DFT results

Ir3MnLa2P4 (space group P-4m2) / HISS / DOS near EF (about ±0.2 eV): 0.256 states/eV per atom
TaBi2NaO6 (space group R3), R3 order with 29% unlike pairs / HSE06 / theoretical band-gap energy: 3.63 eV
ZnPtTaLi (space group F-43m) / PET-OMat-S (machine-learned potential) / lowest optical-branch frequency at the BZ center (negative for an imaginary mode): 155.3 cm^-1
Li2HPS4 (space group P1) / HSE06 / theoretical direct band gap: 3.776 eV / hole effective mass mh* harmonically averaged over directions: 1.389 m₀
ordered Ag4Al1.5Ga1.5 (space group Pm), Pm order with 67% unlike pairs / PBEsol / DOS near EF (about ±0.4 eV): 0.283 states/eV per atom
AlAgMgSe3 (space group Cm) / r2SCAN / V/N: 25.2 Å³ per atom
NiPtFe2N (space group P4/mmm), at 10 GPa / r2SCAN / lattice parameter along the a axis: 3.798 Å / unit-cell edge length c: 3.742 Å / mass density: 11.67 g/cm³ / average nearest-neighbour interatomic distance: 2.041 Å
C2H18CdN2O12S2 (space group P-1) / LDA (remark: doubtful) / hole effective mass mh* harmonically averaged over directions: 3.841 m₀